Simulation summary

According to LDA+U, yttrium substituting for strontium in layered perovskite strontium orthotitanate (on 1 of 10 sublattice sites) (remark: doubtful) has a net spin magnetisation per cell of 0.111 μ_B and a largest atomic spin magnetic moment of 0.023 μ_B.

At the DFT-PBEsol level, Y₂Ni₈SiGe (space group Immm) shows a formation energy per atom of -0.59 eV/atom.

According to HISS+SOC, potassium hexafluorobromate (112̄0) (space group R3̄m) (film thickness 11.5 Å) has an E_vac − E_CBM of 4.01 eV.

According to DFT-r2SCAN, MoPt₈ (110) (space group I4/mmm) (film thickness 11.8 Å) has a density of electronic states g(E) within roughly 0.2 eV on either side of the Fermi level of 0.993 states/eV per atom.

At the DFT-r2SCAN level, silicon substituting for antimony (site 1 of 3) in Ga₇P₄Sb₃ (space group Cm) (on 1 of 9 sublattice sites) shows a substitutional energy of 0.29 eV.

According to DFT-HSE06, magnesium substituting for gallium (site 3 of 7) in Ga₇P₄As₂Sb (space group R3m) (on 1 of 21 sublattice sites) has a substitutional energy of 0.16 eV.

According to DFT-r2SCAN, V₄Ru₃Co (space group P4/mmm) has a V/N of 13.1 Å³/atom.

At the DFT-PBEsol level, KNaSr2Br6 (space group R3) shows a K0 of 19 GPa.

According to DFT-HSE06, zirconium substituting for hafnium (site 1 of 3) in Hf₅C₄N (space group C2/m) (on 1 of 15 sublattice sites) has a substitutional energy of 0.07 eV.

According to PET-OMat-S (machine-learned potential), Ti₃MnPd₄ (space group P4/mmm) has a V/N of 15.1 Å³/atom.

According to DFT-HSE06, zirconium ditelluride (010) (space group C2/m) (film thickness 3.9 Å) has a calculated direct band gap of 1.114 eV.

According to r2SCAN+rVV10, FeCo₂NiB₄ (space group Pm) has a density of electronic states g(E) within roughly 0.4 eV on either side of the Fermi level of 0.332 states/eV per atom.

At the DFT-r2SCAN level, copper substituting for ruthenium (site 2 of 2) in six-layer hexagonal barium ruthenate (on 1 of 6 sublattice sites) shows an a-axis length of 5.742 Å, a c lattice constant of 14.12 Å and an average of the 6 shortest interatomic distances from the doping site of 2.100 Å.

At the optB88-vdW level, iridium substituting for niobium in indium niobate (space group P2/c) (on 1 of 4 sublattice sites) (remark: doubtful: it includes the strain energy of another functional's geometry) shows a substitutional energy of 8.39 eV.

According to HSE12s, Ba₂SrAl₂As₄ (010) (space group C2/m) (film thickness 4.2 Å) (remark: doubtful: it includes the strain energy of another functional's geometry) has a surface energy γ of 0.49 J/m².

At the DFT-HSE06 level, FeCo₂B₄ (space group Immm) shows a net spin moment of 0.55 μ_B/atom.